First-principles data

Formula	Symmetry	System	Theory	Bader atomic charge at a single Hf site (distance to defect centre: 3.5 Å) [e]	Bader atomic charge at a single O site (distance to defect centre: 3.6 Å) [e]	Bader atomic charge at a single O site (distance to defect centre: 4.5 Å) [e]
monoclinic HfO2	P21/c	Lu on Hf's site, charge -1	r2SCAN meta-GGA	2.65	-1.30	-1.36